Simulation summary

| Formula | Case | Theory | Remark | Mean energy of the Sb s level in the conduction band (above the valence band edge) [eV] | Bottom of the Sb s level in the conduction band (above the valence band edge) [eV] | Top of the Sb s level in the conduction band (above the valence band edge) [eV] | Filling of the Sb s level in the conduction band [%] | Share on Sb of the Sb s level in the conduction band [%] |
|---|---|---|---|---|---|---|---|---|
| 3C-SiC (space group F-43m) doped with 3.0×10²¹ cm⁻³ Sb occupying 6.25% of the Si sites | periodic array of neutral dopants, at the undoped r2SCAN lattice, no spin-orbit coupling | LAK on r2SCAN geometries | not checked against measurements | 5.21 | 4.64 | 5.56 | 0.0 | 33 |